First-principles data

- NiWO4 [P2_1/c], (001)-oriented surface, slab thickness = 7.5 Å: PBEsol (remark: doubtful: the cell's symmetry or starting geometry may have kept it from a lower structure) ionization potential 6.08 eV